Calculated properties

GFN1-xTB (tight binding) run on In3Ga4P4As3 (R3m) finished: elastic constant C44 = 4.78 GPa, Poisson's ratio (Hill average) = 0.391, Vickers hardness (empirical estimate) = 2.254 GPa
DFT (r2SCAN) run on Pb2Sn2S3Se (R-3m), -3% strain applied along the [0001] axis finished: mean transverse strain = 1.035 %
DFT (PBEsol) run on ZnCd3As8 (zinc cadmium arsenide) (P-3m1) finished: volume = 20.6 Å³/atom
r2SCAN+rVV10 run on PtPbS2Se (C2/m) finished: lowest optical phonon at the zone centre (negative if imaginary) = 15.56 cm⁻¹
hybrid DFT (HSE06) run on Ge4PbC3 (P3m1) finished: formation energy = 0.89 eV/atom
DFT (r2SCAN) run on Sc2TiRu3Si3 (scandium titanium ruthenium silicide) (Amm2) finished: phonon-limited resistivity at 300 K = 77.1 μΩ cm
r2SCAN+SOC run on Ca2LaInN (calcium lanthanum indium nitride) (P4/mmm) finished: density of states within about 0.2 eV of the Fermi level = 0.865 states/eV per atom
DFT (r2SCAN) run on Ba3Zr2PbO9 (P-3m1), -2.25% biaxial strain in the (0001) plane finished: static dielectric constant = 36.8
DFT (PBEsol) run on Sc4Al2CN (P-3m1) finished: computed band gap = 0.00 eV
HISS run on CaNiAgSi2 (F222) finished: computed band gap = 0.00 eV
r2SCAN+SOC run on Zr-Pt compound Zr2Pt (Immm) finished: computed band gap = 0.00 eV
DFT (r2SCAN) run on MgVO2 (magnesium vanadium oxide) (C2/m) (remark: doubtful) finished: hole mass (harmonic mean over directions) = 3.063 m_e
DFT (PBEsol) run on SrGa2P2 (strontium gallium phosphide) (P6_3/mmc) finished: formation energy = -0.67 eV/atom
HSE06+D3(BJ) run on Sc2Cl2I3Br (P1) finished: formation energy = -2.05 eV/atom
r2SCAN+SOC run on Ca4Cd2SbAsBi2 (Cm) finished: computed smallest direct gap = 0.237 eV
optB88-vdW run on Ru-Ni-Zn-Ga compound RuNiZnGa (F-43m) finished: formation energy = -0.25 eV/atom
vdW-DF-cx run on 2H-MoTe2, +1% strain applied along the [0001] axis finished: computed band gap = 0.81 eV; vs experiment: unstrained MoTe2 (2H, P63/mmc): band gap = 1.0 eV (bulk, indirect)
AM05+SOC run on TaTiB4 (Pmma), 2 + 2 superlattice (remark: doubtful: it includes the strain energy of another functional's geometry) finished: formation energy = -0.96 eV/atom
LDA (VWN) run on Cu2ZnSiS2Se2 (Fmm2) (remark: doubtful) finished: hole mass (harmonic mean over directions) = 0.327 m_e
DFT (PBEsol) run on Cd2Zn3S4Se (I-4m2) finished: volume = 21.9 Å³/atom
DFT (r2SCAN) run on Ga2STe2 (Cc) finished: lattice constant a = 12.29 Å, lattice constant b = 6.990 Å, lattice constant c = 7.955 Å, density = 4.829 g/cm³, mean distance to the nearest neighbour = 2.397 Å, β of the conventional cell = 120.8 °
optB86b-vdW run on Ta3ZrW2 (P4/mmm) finished: density of states within about 0.2 eV of the Fermi level = 0.985 states/eV per atom
hybrid DFT (HSE06) run on Ba2VS2Se2 (I4/mmm) finished: volume = 26.2 Å³/atom
DFT (PBEsol) run on CsLiCdO2 (P3m1) finished: lowest optical phonon at the zone centre (negative if imaginary) = 54.46 cm⁻¹, mean electronic relative permittivity = 4.522, long-wavelength refractive index (mean over directions) = 2.126